| crystal | system | theory | remark | result |
|---|---|---|---|---|
| reduced-density amorphous InGaZnO4 (ρ = 5.53 g cm⁻³) | Ga atom (bonded to 4 O; 3.35 Å from the defect) at an O vacancy holding two H (charge 0; as two H on metals; the missing O was bonded to 1 Ga and 2 Zn; nearest metals Zn at 1.7 Å, Ga at 2.2 Å, Zn at 2.6 Å, Zn at 3.3 Å and Ga at 3.7 Å) | HSE06 on r2SCAN geometries | such values missed their lab check; a learned potential made the glass; includes a lasting rearrangement of the glass | quadrupole coupling C_Q of ⁷¹Ga -13.6 MHz |
| amorphous Ga2O3 | Ga atom (bonded to 6 O; to 5 O without the defect; 1.68 Å from the defect) at an O vacancy (charge +2; the missing O was bonded to 3 Ga; nearest metals Ga at 1.7 Å, Ga at 2.0 Å, Ga at 2.0 Å, Ga at 3.0 Å and Ga at 3.5 Å) | HSE06 on r2SCAN geometries | such values missed their lab check; a learned potential made the glass; includes a lasting rearrangement of the glass | quadrupole coupling C_Q of ⁷¹Ga -26.7 MHz |
| amorphous Ga-Zn mixed oxide with a molar Ga-to-Zn ratio of 1:2 | Ga atom (with a share of the trapped electrons; neighbours O at 1.91, 1.98, 2.05 and 2.27 Å; nearest metal Ga at 2.56 Å; 1.57 Å from the defect) at an O vacancy (charge 0; the missing O was bonded to 2 Ga and 1 Zn; nearest metals Ga at 1.6 Å, Ga at 1.6 Å, Zn at 2.9 Å, Zn at 3.4 Å and Zn at 3.4 Å) | r2SCAN | such values missed their lab check; a learned potential made the glass; includes a lasting rearrangement of the glass | quadrupole coupling C_Q of ⁷¹Ga -21.2 MHz; field-gradient asymmetry η 0.76 |
| amorphous In-Ga-Zn oxide (In:Ga:Zn = 10:1:1) | Ga atom (bonded to 4 O; 3.67 Å from the defect) at an O vacancy holding one H (charge +1; as H on metal; the missing O was bonded to 3 In; nearest metals In at 1.8 Å, In at 2.2 Å, In at 2.3 Å, In at 3.2 Å and In at 3.6 Å) | HSE06 on r2SCAN geometries | such values missed their lab check; a learned potential made the glass | quadrupole coupling C_Q of ⁷¹Ga -11.5 MHz |
| amorphous In-Ga-Zn-O (In:Ga:Zn = 1:3:6) | Ga atom (bonded to 4 O at 1.84 to 1.87 Å), defect-free, quenched sample 4 | r2SCAN | such values missed their lab check; a learned potential made the glass | quadrupole coupling C_Q of ⁷¹Ga -8.7 MHz; field-gradient asymmetry η 0.60 |
| amorphous In-Ga-Zn-O (In:Ga:Zn = 2:1:1) | Ga atom (bonded to 5 O at 1.83 to 2.25 Å), defect-free, quenched sample 6 | HSE06 on r2SCAN geometries | such values missed their lab check; a learned potential made the glass | quadrupole coupling C_Q of ⁷¹Ga 22.2 MHz |
| amorphous In-Ga-Zn-O (In:Ga:Zn = 1:3:2) | Ga atom (bonded to 4 O at 1.80 to 1.86 Å) (the lower in coupling of 2 such), defect-free, quenched sample 4 | r2SCAN | such values missed their lab check; a learned potential made the glass | quadrupole coupling C_Q of ⁷¹Ga -12.9 MHz; field-gradient asymmetry η 0.44 |
| amorphous In-Ga mixed oxide with a molar In-to-Ga ratio of 1:5 | Ga atom (bonded to 5 O at 1.88 to 2.02 Å) (the lower in coupling of 2 such), defect-free, quenched sample 2 | r2SCAN | such values missed their lab check; a learned potential made the glass; the sign means little, as η is near 1 | quadrupole coupling C_Q of ⁷¹Ga -17.3 MHz; field-gradient asymmetry η 0.94 |
| amorphous Ga-Zn mixed oxide with a molar Ga-to-Zn ratio of 2:1 | Ga atom (bonded to 4 O; 2.51 Å from the defect) at an O vacancy holding one H (charge +1; as H on metal; the missing O was bonded to 2 Ga and 1 Zn; nearest metals Ga at 1.8 Å, Zn at 2.0 Å, Ga at 2.5 Å, Zn at 3.1 Å and Ga at 3.3 Å) | r2SCAN | such values missed their lab check; a learned potential made the glass | quadrupole coupling C_Q of ⁷¹Ga 42.3 MHz; field-gradient asymmetry η 0.59 |
| amorphous In-Ga-Zn-O (In:Ga:Zn = 4:2:3) | Ga atom (bonded to 5 O; 3.78 Å from the defect) at an O vacancy holding one H (charge -1; as H on metal; the missing O was bonded to 2 In and 1 Ga; nearest metals In at 1.9 Å, In at 2.1 Å, Ga at 2.9 Å, In at 3.1 Å and Ga at 3.2 Å) | LAK on r2SCAN geometries | such values missed their lab check; a learned potential made the glass; it may ionize in a larger cell; metals trap two of the electrons, and in HSE06 such forms are almost never as stable as charge +1; includes a lasting rearrangement of the glass; the sign means little, as η is near 1 | quadrupole coupling C_Q of ⁷¹Ga -20.5 MHz |
| amorphous In-Ga-Zn-O (In:Ga:Zn = 1:2:1) | Ga atom (bonded to 5 O; 3.86 Å from the defect) at an O vacancy holding two H (charge +2; as one H on metal and a hydroxyl; the missing O was bonded to 2 In, 1 Ga and 1 Zn; nearest metals Zn at 2.0 Å, Ga at 2.1 Å, In at 2.5 Å, In at 2.9 Å and Ga at 3.2 Å) | r2SCAN | such values missed their lab check; a learned potential made the glass | quadrupole coupling C_Q of ⁷¹Ga -12.2 MHz; field-gradient asymmetry η 0.41 |
| amorphous In-Ga-Zn-O (In:Ga:Zn = 2:2:1) | Ga atom (bonded to 4 O; 2.61 Å from the defect) at interstitial H (charge +1; as a hydroxyl; nearest metals In at 2.3 Å, Ga at 2.6 Å, In at 2.6 Å, In at 2.7 Å and Ga at 2.9 Å) | HSE06 on r2SCAN geometries | such values missed their lab check; a learned potential made the glass | quadrupole coupling C_Q of ⁷¹Ga 12.3 MHz |
| amorphous In-Ga-Zn oxide (In:Ga:Zn = 2:3:1) | Ga atom (bonded to 5 O; 2.69 Å from the defect) at interstitial H (charge -1; as H on metal; nearest metals Zn at 1.6 Å, Ga at 2.6 Å, Ga at 2.7 Å, Ga at 3.1 Å and Ga at 3.1 Å) | HSE06 on r2SCAN geometries | such values missed their lab check; a learned potential made the glass; usually not the lowest form at this charge | quadrupole coupling C_Q of ⁷¹Ga -18.1 MHz |
| amorphous Ga-Zn mixed oxide with a molar Ga-to-Zn ratio of 5:1 | Ga atom (bonded to 4 O at 1.81 to 1.96 Å), defect-free, quenched sample 1 | LAK on r2SCAN geometries | such values missed their lab check; a learned potential made the glass | quadrupole coupling C_Q of ⁷¹Ga 17.1 MHz |
| amorphous Ga-Zn mixed oxide with a molar Ga-to-Zn ratio of 1:1 | Ga atom (bonded to 4 O; 3.11 Å from the defect) at an O vacancy holding one H (charge +1; as H on metal; the missing O was bonded to 2 Ga and 1 Zn; nearest metals Zn at 1.9 Å, Ga at 2.1 Å, Ga at 2.2 Å, Ga at 3.2 Å and Zn at 3.2 Å) | HSE06 on r2SCAN geometries | such values missed their lab check; a learned potential made the glass | quadrupole coupling C_Q of ⁷¹Ga 18.7 MHz |
| amorphous In-Ga-Zn-O (In:Ga:Zn = 1:4:1) | Ga atom (bonded to 5 O; 3.74 Å from the defect) at an O vacancy (charge 0; the missing O was bonded to 1 In and 2 Ga; nearest metals Ga at 1.3 Å, Ga at 1.6 Å, In at 2.2 Å, In at 3.4 Å and Ga at 3.4 Å) | r2SCAN | such values missed their lab check; a learned potential made the glass | quadrupole coupling C_Q of ⁷¹Ga -9.9 MHz; field-gradient asymmetry η 0.63 |